Task: estimate the LDA result for w-GaN:In with In at 33.3% of cation sites ((0001) film, in-plane biaxial strain +2%, a single quasi-random Ga32In16N48 configuration) (remark: not checked against measurements).
Answer: lattice constant a 3.333 Å and lattice constant c 5.248 Å

Task: estimate the LAK on r²SCAN geometries result for a Zn atom (bonded to 4 O; 3.49 Å from the defect) at an O vacancy holding two H (charge 0; as two H on metals; the missing O was bonded to 3 In; nearest metals In at 2.0 Å, In at 2.3 Å, In at 2.8 Å, Zn at 3.5 Å and Zn at 3.6 Å) in amorphous indium zinc oxide with an atomic In:Zn ratio of 1:5 (remark: such values missed their lab check; a learned potential made the glass).
Answer: quadrupole coupling C_Q of ⁶⁷Zn -17.1 MHz

Task: estimate the harmonic transition-state theory on rev-vdW-DF2 result for CHCHO(ads) → C2H2(ads) + O(ads) on the Ru(10-11) surface (remark: this method missed its lab check on barriers).
Answer: log10 of the forward rate constant in s⁻¹ (200 °C) 7.9, log10 of the forward rate constant in s⁻¹ (300 °C) 8.8, log10 of the forward rate constant in s⁻¹ (400 °C) 9.4 and log10 of the backward rate constant in s⁻¹ (300 °C, per site at unit coverages) -1.0

Task: estimate the r²SCAN+rVV10 on rescaled rev-vdW-DF2 geometries result for Ta in place of one Sc atom 0.2 Å below the Al/Sc-terminated Al3Sc(111) surface (remark: the same calculation in rev-vdW-DF2 missed its lab check on pure metals).
Answer: substitution energy (Ta taken from solid Ta, Sc returned to solid Sc) 0.50 eV and segregation energy (from the like site 4.9 Å deep, negative if this site is favored) -0.37 eV

Q: What does rev-vdW-DF2 give for a lone As ad-atom directly on InAs(110), with no layer in between (remark: the same calculation in r2SCAN+rVV10 missed its lab check on barriers)?
A: The hopping diffusion barrier in the second easiest direction is 0.957 eV.

Task: estimate the RPA@PBEsol//r²SCAN+rVV10 result for GaMe3 adsorbed on a free monolayer of MoS2 (not dissociated, surface concentration 0.72E14 cm-2) (remark: not checked against measurements).
Answer: adsorption energy (negative if bound) -0.40 eV

Q: What does r²SCAN-D4//ωB97X-D3(BJ) give for the gas-phase dissociative ionization e⁻ + Si(allyl)F3 → Si(allyl)F2 + F⁺ + 2 e⁻ (remark: not checked against measurements)?
A: The thermochemical threshold energy at 0 K is 24.07 eV.

Q: What does HSE06 on r²SCAN+rVV10 geometries give for anatase TiO2 with 3 Zr for Ti in 8 formula units (one quasi-random cell, stress-free) (remark: the same calculation in r2SCAN+rVV10 missed its lab check; these methods wrongly put other TiO2 phases below rutile)?
A: The energy relative to the rutile phase is -100.4 meV per formula unit.